First-principles data

According to HSE06 (partly with r2SCAN force constants) + T-matrix and Boltzmann transport, Pb_Si in 4H-SiC [P6_3mc, hexagonal] (4H, Si(h) site, neutral defect, directionally averaged) (remark: the same calculation in r2SCAN missed its lab check; rough, as it's largely extrapolated to long waves; from a small supercell, whose images affect the defect strongly) has a lattice thermal conductivity at 300 K (1e21 defects/cm³) of 38.8 W/(m K).

At the PBEsol (partly with r2SCAN force constants) + T-matrix and Boltzmann transport level, O_P in zincblende InP ([defect] = 1×10²⁰ cm⁻³, q = -1, ignoring scattering from mobile carriers) (remark: the same calculation in r2SCAN missed its lab check on dopants that give free carriers; from a small supercell, whose images affect the defect strongly) shows a lattice thermal conductivity at 300 K (with only the defect's mass change) of 49.2 W/(m K).

At the r2SCAN + T-matrix and Boltzmann transport level, H on N's site in BN [F-43m] (charge +1, 1 unpaired electron, no free-carrier scattering, 1e20 defects/cm³) (remark: this method missed its lab check on dopants that give free carriers; the defect's scattering is probably a little low; leaves out scattering by the defect's spin or reorientation) shows a lattice thermal conductivity at 300 K (free paths limited by boundaries to 20 nm) of 49.7 W/(m K), a lattice thermal conductivity at 300 K (free paths limited by boundaries to 100 nm) of 104 W/(m K) and a lattice thermal conductivity at 300 K (free paths limited by boundaries to 1000 nm) of 165 W/(m K).

According to HSE06 (partly with r2SCAN force constants) + T-matrix and Boltzmann transport, K on Ga's site in wurtzite GaN [P63mc] (charge -2, no free-carrier scattering, 1e20 defects/cm³) (remark: the same calculation in r2SCAN missed its lab check on dopants that give free carriers; the defect's scattering is probably a little low) has a lattice thermal conductivity at 300 K (perpendicular to c) of 100 W/(m K) and a lattice thermal conductivity at 300 K (along c) of 94.5 W/(m K).

According to HSE06 (partly with r2SCAN force constants) + T-matrix and Boltzmann transport, Zr_Ga in rhombohedral ZnInGaO4 [R3m, rhombohedral] (ordered structure, charge state +1, phonon-carrier scattering neglected, defect concentration 1×10²⁰ cm⁻³, directionally averaged) (remark: the same calculation in r2SCAN missed its lab check on dopants that give free carriers; the defect's scattering is probably a little low; the real, disordered material conducts heat much less well) has a lattice thermal conductivity at 300 K (free paths limited by boundaries to 20 nm) of 5.58 W/(m K), a lattice thermal conductivity at 300 K (free paths limited by boundaries to 100 nm) of 10.0 W/(m K) and a lattice thermal conductivity at 300 K (free paths limited by boundaries to 1000 nm) of 17.1 W/(m K).

According to PBEsol (partly with r2SCAN force constants) + T-matrix and Boltzmann transport, K_Al in 2H-AlN ([defect] = 1×10²⁰ cm⁻³, q = -2, ignoring scattering from mobile carriers) (remark: the same calculation in r2SCAN missed its lab check on dopants that give free carriers; the defect's scattering is probably a little low) has a lattice thermal conductivity at 300 K (perpendicular to c) of 111 W/(m K) and a lattice thermal conductivity at 300 K (along c) of 112 W/(m K).

According to HSE06 (partly with r2SCAN force constants) + T-matrix and Boltzmann transport, H_O in cubic In2O3 (q = +1, without phonon-carrier scattering) (remark: the same calculation in r2SCAN missed its lab check on dopants that give free carriers; the defect's scattering is probably a little low; rough, as an atom is too loosely held to be harmonic) has a lattice thermal conductivity at 300 K (1e17 defects/cm³) of 12.8 W/(m K), a lattice thermal conductivity at 300 K (1e18 defects/cm³) of 12.7 W/(m K), a lattice thermal conductivity at 300 K (1e19 defects/cm³) of 12.3 W/(m K), a lattice thermal conductivity at 300 K (1e20 defects/cm³) of 9.92 W/(m K) and a lattice thermal conductivity at 300 K (1e21 defects/cm³) of 5.49 W/(m K).

At the r2SCAN + T-matrix and Boltzmann transport level, C_Si in beta-Si3N4 [P6_3/m, hexagonal] (direction-averaged, at a neutral defect density of 1e20 cm^-3) (remark: this method missed its lab check; this method makes the pure crystal's conductivity far too high) shows a lattice thermal conductivity at 300 K (with only the defect's mass change) of 184 W/(m K) and a lattice thermal conductivity at 300 K (with only the defect's force-constant change) of 164 W/(m K).